## Fe(CO)3(PF3)⁻ formation through loss of neutral CO in DEA to gaseous Fe(CO)4(PF3)
ωB97M-V//ωB97X-D3(BJ) results
remark: not checked against measurements; the double hybrid and the other functionals disagree
thermodynamic threshold energy at 0 K: -0.82 eV

## the gas-phase dissociative electron attachment e⁻ + La(OH)(OEt)2 → La(OH)(OEt)⁻ + OEt
r²SCAN-D4//ωB97X-D3(BJ) results
remark: not checked against measurements; a structure keeps a stray imaginary mode
thermodynamic threshold energy at 0 K: 3.95 eV

## gas-phase dissociative electron attachment e⁻ + Si(OMe)3(acac) → Si(OMe)3⁻ + acac, acac: acetylacetonato
r²SCAN-D4//ωB97X-D3(BJ) results
remark: not checked against measurements
thermodynamic threshold energy at 0 K: 2.98 eV

## gas-phase ion-pair formation e⁻ + ScCl3(PMe3) → ScCl3⁻ + PMe3⁺ + e⁻
B2GP-PLYP-D3(BJ)//ωB97X-D3(BJ) results
remark: not checked against measurements
thermodynamic threshold energy at 0 K: 7.62 eV

## dissociative ionization of gaseous NbF5(AsH3) by electron impact to give NbF5 + AsH3⁺ + 2 e⁻
CCSD(T)//ωB97X-D3(BJ) results
remark: not checked against measurements
thermodynamic threshold energy at 0 K: 10.09 eV

## gas-phase dissociative electron attachment e⁻ + AlMe(dmae) → AlMe + dmae⁻, dmae: 2-dimethylaminoethoxo
CCSD(T)//ωB97X-D3(BJ) results
remark: not checked against measurements
thermodynamic threshold energy at 0 K: 2.32 eV

## gas-phase dissociative ionization e⁻ + Ti(NMe2)(OH)3 → Ti(OH)3 + NMe2⁺ (rearranged) + 2 e⁻
PBE0-D3(BJ)//ωB97X-D3(BJ) results
remark: not checked against measurements
thermodynamic threshold energy at 0 K: 8.81 eV

## the gas-phase dissociative ionization e⁻ + Cu(nacnac)(PF3) → Cu(nacnac) + PF3⁺ + 2 e⁻, nacnac: N,N'-dimethyl-2,4-pentanediiminato
ωB97M-V//ωB97X-D3(BJ) results
remark: not checked against measurements
thermodynamic threshold energy at 0 K: 12.58 eV